DFT results

potassium hexachloromolybdate(IV) [Fm-3m], (111) surface plane, 16.8-Å-thick slab by PBEsol (remark: doubtful) => magnetic moment per atom 0.2 Bohr magnetons per atom
L12 Fe3Pd, (111) surface plane, 6.5-Å-thick slab by PBEsol => magnetic moment per atom 2.3 Bohr magnetons per atom
O1-cobalt(IV) oxide, two-dimensional structure, thickness of 2 layers by r2SCAN+D3(BJ) => magnetic moment per atom 0.3 Bohr magnetons per atom
Co3Pd [Imm2], (100) surface plane, 7.7-Å-thick slab by PBEsol => magnetic moment per atom 1.5 Bohr magnetons per atom
Fe2AsCl [P4mm] by LDA => magnetic moment per atom 1.2 Bohr magnetons per atom
hcp Ni [P63/mmc], (0001) surface, 4.1 Å film by LDA => magnetic moment per atom 0.6 Bohr magnetons per atom
trirutile cobalt(II) tantalate, (001) surface plane, 4.5-Å-thick slab by PBEsol => magnetic moment per atom 0.3 Bohr magnetons per atom
ThPd2Si2, (100) film, about 10 Å thick, with Mn for the outermost Pd by LDA => magnetic moment per atom 0.4 Bohr magnetons per atom